First-principles data

Crystal  Space group  Case  Method  Direction-averaged hole mass mh (harmonic mean) [m₀]
cotunnite hafnia  Pnma, #62  +1.5% biaxial strain in the (001) plane  mTASK  1.127